Calculated properties

Ga2InNAs2 [Imm2, #44] / r²SCAN / lowest optical phonon frequency at Γ (imaginary shown as negative): 62.84 cm⁻¹
ThLi2GeSe2S2 [P2/m, #10] / HSE06 (remark: doubtful: the cell and its end members may not have kept one structure) / enthalpy of mixing ΔH_mix from the P2/m end members Li2ThGeSe4 and Li2ThGeS4: 28.36 meV per atom